* SmAsO4 in I41/a, under uniaxial strain of -3.6% in the [100] direction, other dimensions fixed: MACE-MPA-0 (machine-learned potential) strain-induced change in total energy 12.77 meV atom⁻¹, tension-positive uniaxial stress -9.091 GPa
* 2H-WSSe in P63mc, strained +4.5% in shear between [1-100] and [11-20]: r2SCAN+rVV10 strain-induced change in total energy 10.87 meV atom⁻¹, tangential stress 3.981 GPa
* Ge5SiN8 in F-43m, under uniaxial strain of +0.5% in the [001] direction: PET-MAD-S 1.6 (machine-learned potential) strain-induced change in total energy 0.236 meV atom⁻¹, tension-positive uniaxial stress 1.575 GPa
* CsBiF6 in R-3, -0.5% isotropic strain within the (0001) plane: PBE strain-induced change in total energy 0.357 meV atom⁻¹, half-trace of the in-plane stress tensor (compression negative) -0.137 GPa